Simulation summary

Task: estimate the r²SCAN+D3(BJ) result for InAl3O6 [R-3, #148].
Answer: hole conductivity effective mass (directional harmonic mean) 1.960 m0